Task: estimate the EAM (force field) result for orthorhombic CoCuAl2 [Pmn2_1] (remark: doubtful: it relaxed to a cell whose proportions differ from the given one's by over 8%).
Answer: bulk modulus 68 GPa

Q: What does MACE-MPA-0 (machine-learned potential) give for Li2ZnSi3 [P3m1]?
A: The bulk modulus is 69 GPa.